Simulation summary

Crystal, System, Theory, Remark, Initial-state In 1s core-level binding energy shift relative to the In average in the defect-free film [eV], "In 1s binding energy shift in the initial-state approximation, relative to the same atom without the defect [eV]"
a-InGaZnO4 (cooling rate 270 K/ps), "In atom (bonded to 5 O; 3.76 Å from the defect) at interstitial H (charge -1; as H on metal; nearest metals Ga at 1.6 Å, Ga at 2.2 Å, In at 2.2 Å, Ga at 2.8 Å and Zn at 3.0 Å)", r2SCAN, "not checked against measurements; a learned potential made the glass; usually not the lowest form at this charge; without the cell's charged background, about 0.2 eV higher per unit of positive charge; with the core hole its sign may differ", -0.15, -0.07